DFT results

r2SCAN meta-GGA predicts that an O atom (bonded to 4 In; 3.21 Å from the defect) at an O vacancy (charge 0; the missing O was bonded to 4 In; nearest metals In at 1.7 Å, In at 2.2 Å, In at 2.4 Å, In at 2.8 Å and In at 3.3 Å) in a-InGaO (In:Ga = 3:1) (remark: not checked against measurements; a learned potential made the glass; it may ionize in a larger cell; with the core hole its sign may differ) has an O 1s binding energy shift in the initial-state approximation, relative to the O mean in the pristine film of -0.09 eV and a change in the atom's initial-state O 1s binding energy on introducing the defect of 0.10 eV.
r2SCAN meta-GGA predicts that an O atom (neighbours Zn at 1.90 Å (which has 4 O), Zn at 1.92 Å (5 O), Zn at 1.96 Å (4 O); 2.74 Å from the defect) at an O vacancy holding two H (charge 0; as two H on metals; the missing O was bonded to 1 Ga and 3 Zn; nearest metals Ga at 1.6 Å, Zn at 2.1 Å, Zn at 2.2 Å, Zn at 3.0 Å and Zn at 3.5 Å) in a-GaZnO (Ga:Zn = 1:5) (remark: not checked against measurements; a learned potential made the glass; includes a lasting rearrangement of the glass; with the core hole its sign may differ) has an O 1s binding energy shift in the initial-state approximation, relative to the O mean in the pristine film of -0.82 eV and a change in the atom's initial-state O 1s binding energy on introducing the defect of -0.66 eV.
r2SCAN meta-GGA gives an O atom (bonded to 1 In, 1 Ga and 2 Zn; 3.92 Å from the defect) at interstitial H (charge +1; as a hydroxyl; nearest metals Zn at 2.3 Å, Zn at 2.4 Å, Zn at 2.5 Å, Zn at 2.6 Å and In at 2.8 Å) in amorphous In-Ga-Zn oxide (In:Ga:Zn = 1:3:6) (remark: not checked against measurements; a learned potential made the glass; includes a lasting rearrangement of the glass; without the cell's charged background, about 0.2 eV higher per unit of positive charge; with the core hole its sign may differ) an O 1s binding energy shift in the initial-state approximation, relative to the O mean in the pristine film of 0.39 eV and a change in the atom's initial-state O 1s binding energy on introducing the defect of 0.24 eV.
r2SCAN meta-GGA gives an O atom (bonded to 3 Ga; 2.84 Å from the defect) at interstitial H (charge -1; as a hydroxyl; nearest metals Ga at 2.5 Å, Ga at 2.8 Å, Ga at 2.8 Å, Ga at 2.8 Å and Zn at 3.2 Å) in a-GaZnO (Ga:Zn = 5:1) (remark: not checked against measurements; a learned potential made the glass; metals trap two of the electrons; without the cell's charged background, about 0.2 eV higher per unit of positive charge; with the core hole its sign may differ) an O 1s binding energy shift in the initial-state approximation, relative to the O mean in the pristine film of 0.33 eV and a change in the atom's initial-state O 1s binding energy on introducing the defect of -0.14 eV.
r2SCAN meta-GGA gives an O atom (neighbours Ga at 1.92 Å (which has 3 O), Zn at 1.93 Å (4 O), In at 2.17 Å (6 O), In at 2.50 Å (4 O); 2.44 Å from the defect) at an O vacancy holding one H (charge -1; as H on metal; the missing O was bonded to 2 In and 2 Ga; nearest metals In at 1.6 Å, In at 2.1 Å, Ga at 2.2 Å, Ga at 2.3 Å and Zn at 3.4 Å) in amorphous phase of In-Ga-Zn-O with 2:3:1 cation stoichiometry (remark: not checked against measurements; a learned potential made the glass; metals trap two of the electrons, and in HSE06 such forms are almost never as stable as charge +1; without the cell's charged background, about 0.2 eV higher per unit of positive charge; with the core hole its sign may differ) an O 1s binding energy shift in the initial-state approximation, relative to the O mean in the pristine film of 0.20 eV and a change in the atom's initial-state O 1s binding energy on introducing the defect of 0.34 eV.
r2SCAN meta-GGA predicts that an O atom (bonded to 2 In and 1 Ga; 3.38 Å from the defect) at an O vacancy holding two H (charge +2; as one H on metal and a hydroxyl; the missing O was bonded to 2 In and 1 Ga; nearest metals Ga at 1.9 Å, In at 2.3 Å, In at 2.4 Å, In at 3.4 Å and Ga at 3.5 Å) in a-InGaO (In:Ga = 1:2) (remark: not checked against measurements; a learned potential made the glass; includes a lasting rearrangement of the glass; without the cell's charged background, about 0.2 eV higher per unit of positive charge; with the core hole its sign may differ) has an O 1s binding energy shift in the initial-state approximation, relative to the O mean in the pristine film of 0.48 eV and a change in the atom's initial-state O 1s binding energy on introducing the defect of 0.81 eV.
r2SCAN meta-GGA gives an O atom (bonded to 4 In; 3.52 Å from the defect) at interstitial H (charge +1; as a hydroxyl; nearest metals Zn at 2.4 Å, In at 2.5 Å, Zn at 2.7 Å, In at 2.8 Å and Ga at 2.8 Å) in amorphous phase of In-Ga-Zn-O with 3:1:2 cation stoichiometry (remark: not checked against measurements; a learned potential made the glass; without the cell's charged background, about 0.2 eV higher per unit of positive charge; with the core hole its sign may differ) an O 1s binding energy shift in the initial-state approximation, relative to the O mean in the pristine film of 0.02 eV and a change in the atom's initial-state O 1s binding energy on introducing the defect of 0.05 eV.
r2SCAN meta-GGA predicts that an O atom (neighbours Ga at 1.87 Å (which has 4 O), Zn at 1.94 Å (4 O), Zn at 2.02 Å (4 O), Zn at 2.06 Å (4 O)) in amorphous Ga-Zn oxide (Ga:Zn = 1:2) (defect-free, quenched sample 6) (remark: not checked against measurements; a learned potential made the glass) has an O 1s binding energy shift in the initial-state approximation, relative to the O mean in the pristine film of 0.48 eV.
r2SCAN meta-GGA predicts that an O atom (bonded to 2 In and 1 Ga; 2.75 Å from the defect) at an O vacancy holding one H (charge +1; as H on metal; the missing O was bonded to 3 In and 1 Ga; nearest metals In at 2.0 Å, In at 2.1 Å, Ga at 2.4 Å, In at 2.6 Å and In at 3.8 Å) in a-InGaO (In:Ga = 1:1) (remark: not checked against measurements; a learned potential made the glass; without the cell's charged background, about 0.2 eV higher per unit of positive charge; with the core hole its sign may differ) has an O 1s binding energy shift in the initial-state approximation, relative to the O mean in the pristine film of 0.36 eV and a change in the atom's initial-state O 1s binding energy on introducing the defect of 0.17 eV.
r2SCAN meta-GGA predicts that an O atom (bonded to 2 Ga and 1 Zn; 4.00 Å from the defect) at interstitial H (charge +1; as a hydroxyl; nearest metals Ga at 2.3 Å, Ga at 2.4 Å, Zn at 2.5 Å, Zn at 2.9 Å and Ga at 3.1 Å) in amorphous phase of In-Ga-Zn-O with 1:3:2 cation stoichiometry (remark: not checked against measurements; a learned potential made the glass; includes a lasting rearrangement of the glass; without the cell's charged background, about 0.2 eV higher per unit of positive charge; with the core hole its sign may differ) has an O 1s binding energy shift in the initial-state approximation, relative to the O mean in the pristine film of 0.27 eV and a change in the atom's initial-state O 1s binding energy on introducing the defect of 0.04 eV.
r2SCAN meta-GGA gives an O atom (of a hydroxyl; neighbours Zn at 2.11 Å (which has 4 O), In at 2.35 Å (6 O), In at 2.44 Å (6 O); H at 0.972 Å; 0.97 Å from the defect) at interstitial H (charge +1; as a hydroxyl; nearest metals Zn at 2.4 Å, In at 2.8 Å, In at 2.8 Å, In at 2.9 Å and In at 3.2 Å) in a-InZnO (In:Zn = 2:1) (remark: not checked against measurements; a learned potential made the glass; without the cell's charged background, about 0.2 eV higher per unit of positive charge; with the core hole its sign may differ) an O 1s binding energy shift in the initial-state approximation, relative to the O mean in the pristine film of 1.10 eV and a change in the atom's initial-state O 1s binding energy on introducing the defect of 1.39 eV.
r2SCAN meta-GGA gives an O atom (bonded to 2 Ga and 1 Zn; 3.51 Å from the defect) at interstitial H (charge +1; as a hydroxyl; nearest metals Zn at 2.4 Å, Ga at 2.5 Å, Ga at 2.8 Å, Ga at 2.8 Å and Ga at 2.9 Å) in amorphous Ga-Zn oxide (Ga:Zn = 2:1) (remark: not checked against measurements; a learned potential made the glass; includes a lasting rearrangement of the glass; without the cell's charged background, about 0.2 eV higher per unit of positive charge; with the core hole its sign may differ) an O 1s binding energy shift in the initial-state approximation, relative to the O mean in the pristine film of -0.66 eV and a change in the atom's initial-state O 1s binding energy on introducing the defect of -0.03 eV.
r2SCAN meta-GGA gives an O atom (bonded to 2 In and 1 Ga; 3.35 Å from the defect) at an O vacancy (charge 0; the missing O was bonded to 4 In; nearest metals In at 1.6 Å, In at 1.9 Å, In at 2.0 Å, In at 2.7 Å and In at 3.6 Å) in amorphous phase of In-Ga-Zn-O with 4:1:1 cation stoichiometry (remark: not checked against measurements; a learned potential made the glass; with the core hole its sign may differ) an O 1s binding energy shift in the initial-state approximation, relative to the O mean in the pristine film of 0.16 eV and a change in the atom's initial-state O 1s binding energy on introducing the defect of -0.05 eV.
r2SCAN meta-GGA predicts that an O atom (bonded to 2 Ga; 1.59 Å from the defect) at interstitial H (charge -1; as a hydroxyl; nearest metals Zn at 2.5 Å, Ga at 2.5 Å, Zn at 2.5 Å, Ga at 2.6 Å and Ga at 3.0 Å) in a-GaZnO (Ga:Zn = 1:1) (remark: not checked against measurements; a learned potential made the glass; metals trap two of the electrons; includes a lasting rearrangement of the glass; without the cell's charged background, about 0.2 eV higher per unit of positive charge; with the core hole its sign may differ) has an O 1s binding energy shift in the initial-state approximation, relative to the O mean in the pristine film of -0.20 eV and a change in the atom's initial-state O 1s binding energy on introducing the defect of 0.63 eV.
r2SCAN meta-GGA gives an O atom (bonded to 1 In and 3 Zn; to 4 Zn without the defect; 2.21 Å from the defect) at an O vacancy (charge +2; the missing O was bonded to 4 Zn; nearest metals Zn at 2.2 Å, Zn at 2.2 Å, Zn at 2.3 Å, Zn at 2.6 Å and In at 2.9 Å) in a-InZnO (In:Zn = 1:5) (remark: not checked against measurements; a learned potential made the glass; without the cell's charged background, about 0.2 eV higher per unit of positive charge; with the core hole its sign may differ) an O 1s binding energy shift in the initial-state approximation, relative to the O mean in the pristine film of 0.21 eV and a change in the atom's initial-state O 1s binding energy on introducing the defect of 0.14 eV.
r2SCAN meta-GGA predicts that an O atom (bonded to 3 Ga; 2.93 Å from the defect) at an O vacancy (charge 0; the missing O was bonded to 3 Ga; nearest metals Ga at 1.4 Å, Ga at 1.8 Å, Ga at 2.2 Å, Ga at 3.4 Å and Ga at 3.4 Å) in a-InGaO (In:Ga = 1:5) (remark: not checked against measurements; a learned potential made the glass; with the core hole its sign may differ) has an O 1s binding energy shift in the initial-state approximation, relative to the O mean in the pristine film of 0.12 eV and a change in the atom's initial-state O 1s binding energy on introducing the defect of 0.24 eV.
r2SCAN meta-GGA gives an O atom (of a hydroxyl; neighbours Zn at 1.96 Å (which has 4 O), Zn at 1.96 Å (4 O), Zn at 2.19 Å (5 O); H at 0.978 Å; 0.98 Å from the defect) at interstitial H (charge +1; as a hydroxyl; nearest metals Zn at 2.4 Å, Zn at 2.5 Å, Zn at 2.5 Å, In at 2.6 Å and In at 3.0 Å) in amorphous phase of In-Ga-Zn-O with 2:1:2 cation stoichiometry (remark: not checked against measurements; a learned potential made the glass; includes a lasting rearrangement of the glass; without the cell's charged background, about 0.2 eV higher per unit of positive charge; with the core hole its sign may differ) an O 1s binding energy shift in the initial-state approximation, relative to the O mean in the pristine film of 0.65 eV and a change in the atom's initial-state O 1s binding energy on introducing the defect of 0.26 eV.
r2SCAN meta-GGA predicts that an O atom (bonded to 2 In and 1 Ga; 3.87 Å from the defect) at an O vacancy holding one H (charge -1; as H on metal; the missing O was bonded to 4 In; nearest metals In at 2.2 Å, In at 2.3 Å, In at 2.5 Å, In at 2.6 Å and Ga at 3.5 Å) in amorphous In-Ga-Zn oxide (In:Ga:Zn = 3:1:1) (remark: not checked against measurements; a learned potential made the glass; it may ionize in a larger cell; metals trap two of the electrons, and in HSE06 such forms are almost never as stable as charge +1; without the cell's charged background, about 0.2 eV higher per unit of positive charge; with the core hole its sign may differ) has an O 1s binding energy shift in the initial-state approximation, relative to the O mean in the pristine film of -0.39 eV and a change in the atom's initial-state O 1s binding energy on introducing the defect of -0.42 eV.
r2SCAN meta-GGA gives an O atom (bonded to 1 In and 2 Ga; 3.28 Å from the defect) at an O vacancy with one H 2.3 Å away (charge +1; as H on metal; the missing O was bonded to 1 In, 1 Ga and 1 Zn; the metals nearest to the vacant site are In at 2.1 Å, Zn at 2.4 Å, Ga at 3.3 Å, In at 3.5 Å and Zn at 3.7 Å) in amorphous InGaZnO4 of low density (5.24 g/cm³) (remark: not checked against measurements; a learned potential made the glass; includes a lasting rearrangement of the glass; without the cell's charged background, about 0.2 eV higher per unit of positive charge; with the core hole its sign may differ) an O 1s binding energy shift in the initial-state approximation, relative to the O mean in the pristine film of 1.10 eV and a change in the atom's initial-state O 1s binding energy on introducing the defect of 0.26 eV.
r2SCAN meta-GGA gives an O atom (bonded to 2 In, 1 Ga and 1 Zn; 3.93 Å from the defect) at interstitial H (charge -1; as a hydroxyl; nearest metals Ga at 2.4 Å, Ga at 2.5 Å, In at 2.6 Å, In at 2.9 Å and Ga at 3.3 Å) in amorphous phase of In-Ga-Zn-O with 3:2:1 cation stoichiometry (remark: not checked against measurements; a learned potential made the glass; metals trap two of the electrons, and in HSE06 such forms are almost never as stable as charge +1; without the cell's charged background, about 0.2 eV higher per unit of positive charge; with the core hole its sign may differ) an O 1s binding energy shift in the initial-state approximation, relative to the O mean in the pristine film of 0.16 eV and a change in the atom's initial-state O 1s binding energy on introducing the defect of 0.19 eV.
r2SCAN meta-GGA predicts that an O atom (bonded to 4 In; 3.92 Å from the defect) at an O vacancy holding two H (charge 0; as two H on metals; the missing O was bonded to 3 In; nearest metals In at 1.8 Å, In at 2.3 Å, In at 2.4 Å, In at 3.1 Å and In at 3.3 Å) in amorphous In-Zn oxide (In:Zn = 5:1) (remark: not checked against measurements; a learned potential made the glass; with the core hole its sign may differ) has an O 1s binding energy shift in the initial-state approximation, relative to the O mean in the pristine film of 0.27 eV and a change in the atom's initial-state O 1s binding energy on introducing the defect of 0.08 eV.
r2SCAN meta-GGA predicts that an O atom (bonded to 2 Ga and 1 Zn; 2.64 Å from the defect) at an O vacancy holding two H (charge 0; as two H on metals; the missing O was bonded to 2 In, 1 Ga and 1 Zn; nearest metals Zn at 2.1 Å, In at 2.2 Å, Ga at 2.3 Å, In at 2.4 Å and In at 3.3 Å) in amorphous phase of In-Ga-Zn-O with 1:2:1 cation stoichiometry (remark: not checked against measurements; a learned potential made the glass; with the core hole its sign may differ) has an O 1s binding energy shift in the initial-state approximation, relative to the O mean in the pristine film of -0.20 eV and a change in the atom's initial-state O 1s binding energy on introducing the defect of -0.13 eV.
r2SCAN meta-GGA predicts that an O atom (bonded to 1 In and 3 Zn; 3.79 Å from the defect) at interstitial H (charge -1; as a hydroxyl; nearest metals Zn at 2.3 Å, Zn at 2.5 Å, In at 2.6 Å, In at 2.6 Å and In at 2.8 Å) in a-InZnO (In:Zn = 1:2) (remark: not checked against measurements; a learned potential made the glass; it may ionize in a larger cell; metals trap two of the electrons, and in HSE06 such forms are almost never as stable as charge +1; includes a lasting rearrangement of the glass; without the cell's charged background, about 0.2 eV higher per unit of positive charge; with the core hole its sign may differ) has an O 1s binding energy shift in the initial-state approximation, relative to the O mean in the pristine film of 0.04 eV and a change in the atom's initial-state O 1s binding energy on introducing the defect of 0.05 eV.
r2SCAN meta-GGA predicts that an O atom (bonded to 3 In and 1 Ga; 3.83 Å from the defect) at an O vacancy holding one H (charge -1; as H on metal; the missing O was bonded to 2 In and 1 Ga; nearest metals Ga at 1.8 Å, In at 2.0 Å, In at 2.4 Å, In at 3.4 Å and In at 3.5 Å) in a-InGaO (In:Ga = 2:1) (remark: not checked against measurements; a learned potential made the glass; it may ionize in a larger cell; metals trap two of the electrons, and in HSE06 such forms are almost never as stable as charge +1; includes a lasting rearrangement of the glass; without the cell's charged background, about 0.2 eV higher per unit of positive charge; with the core hole its sign may differ) has an O 1s binding energy shift in the initial-state approximation, relative to the O mean in the pristine film of 0.35 eV and a change in the atom's initial-state O 1s binding energy on introducing the defect of -0.12 eV.
r2SCAN meta-GGA gives an O atom (bonded to 1 Ga and 2 Zn; to 1 In, 1 Ga and 1 Zn without the defect; 2.97 Å from the defect) at interstitial H (charge -1; as a hydroxyl; nearest metals Ga at 2.3 Å, Zn at 2.4 Å, In at 2.7 Å, Zn at 2.8 Å and In at 2.9 Å) in amorphous phase of In-Ga-Zn-O with 5:1:3 cation stoichiometry (remark: not checked against measurements; a learned potential made the glass; it may ionize in a larger cell; metals trap two of the electrons, and in HSE06 such forms are almost never as stable as charge +1; includes a lasting rearrangement of the glass; without the cell's charged background, about 0.2 eV higher per unit of positive charge; with the core hole its sign may differ) an O 1s binding energy shift in the initial-state approximation, relative to the O mean in the pristine film of -0.66 eV and a change in the atom's initial-state O 1s binding energy on introducing the defect of -0.02 eV.
r2SCAN meta-GGA predicts that an O atom (neighbours Zn at 1.92 Å (which has 4 O), In at 2.10 Å (5 O), In at 2.25 Å (7 O)) in a-InZnO (In:Zn = 1:1) (defect-free, quenched sample 7) (remark: not checked against measurements; a learned potential made the glass) has an O 1s binding energy shift in the initial-state approximation, relative to the O mean in the pristine film of -0.14 eV.
r2SCAN meta-GGA gives an O atom (neighbours Ga at 1.85 Å (which has 4 O), Zn at 2.06 Å (3 O), In at 2.12 Å (5 O), Zn at 2.16 Å (4 O); 2.47 Å from the defect) at an O vacancy (charge 0; the missing O was bonded to 1 Ga and 2 Zn; nearest metals Ga at 1.4 Å, Zn at 1.5 Å, Zn at 2.1 Å, Zn at 3.1 Å and In at 3.5 Å) in amorphous phase of In-Ga-Zn-O with 2:1:3 cation stoichiometry (remark: not checked against measurements; a learned potential made the glass; with the core hole its sign may differ) an O 1s binding energy shift in the initial-state approximation, relative to the O mean in the pristine film of 0.25 eV and a change in the atom's initial-state O 1s binding energy on introducing the defect of 0.62 eV.
r2SCAN meta-GGA predicts that an O atom (bonded to 1 In and 3 Zn; 2.81 Å from the defect) at interstitial H (charge -1; as H on metal; nearest metals Zn at 1.6 Å, Zn at 1.9 Å, In at 2.2 Å, Zn at 3.0 Å and Zn at 3.1 Å) in a-InZnO (In:Zn = 1:3) (remark: not checked against measurements; a learned potential made the glass; usually not the lowest form at this charge; without the cell's charged background, about 0.2 eV higher per unit of positive charge; with the core hole its sign may differ) has an O 1s binding energy shift in the initial-state approximation, relative to the O mean in the pristine film of 0.34 eV and a change in the atom's initial-state O 1s binding energy on introducing the defect of -0.09 eV.
r2SCAN meta-GGA gives an O atom (bonded to 1 In, 1 Ga and 1 Zn; 3.38 Å from the defect) at an O vacancy with one H 2.6 Å away (charge -1; as H on metal; the missing O was bonded to 1 In and 2 Ga; the metals nearest to the vacant site are Ga at 1.4 Å, In at 1.9 Å, Ga at 2.1 Å, Zn at 3.1 Å and Ga at 3.4 Å) in amorphous In-Ga-Zn oxide (In:Ga:Zn = 1:4:1) (remark: not checked against measurements; a learned potential made the glass; metals trap two of the electrons, and in HSE06 such forms are almost never as stable as charge +1; without the cell's charged background, about 0.2 eV higher per unit of positive charge; with the core hole its sign may differ) an O 1s binding energy shift in the initial-state approximation, relative to the O mean in the pristine film of -0.67 eV and a change in the atom's initial-state O 1s binding energy on introducing the defect of -0.07 eV.
r2SCAN meta-GGA gives an O atom (bonded to 3 Ga; 2.72 Å from the defect) at an O vacancy (charge +2; the missing O was bonded to 3 Ga; nearest metals Ga at 2.0 Å, Ga at 2.2 Å, Ga at 2.6 Å, Ga at 3.1 Å and Ga at 3.4 Å) in amorphous Ga2O3 (remark: not checked against measurements; a learned potential made the glass; without the cell's charged background, about 0.2 eV higher per unit of positive charge; with the core hole its sign may differ) an O 1s binding energy shift in the initial-state approximation, relative to the O mean in the pristine film of 0.73 eV and a change in the atom's initial-state O 1s binding energy on introducing the defect of 0.41 eV.